First-principles data

reaction PhEt* → cyclo[C(CHCH3)CHCHCHCHCH]* + H* on Mo(321), PhEt: ethylbenzene / harmonic transition-state theory on optB88-vdW//rev-vdW-DF2 (remark: the same calculation in rev-vdW-DF2 missed its lab check on barriers) / base-10 logarithm of the forward reaction rate constant in s⁻¹ at 200 °C: 11.9 / base-10 logarithm of the forward reaction rate constant in s⁻¹ at 300 °C: 12.1 / base-10 logarithm of the forward reaction rate constant in s⁻¹ at 400 °C: 12.2 / log10 of the site-normalized backward rate constant in s⁻¹ at unit coverages, 300 °C: 3.1 / log10 of the fraction of gas-phase collisions with the surface that lead to reaction at 300 °C: 0.0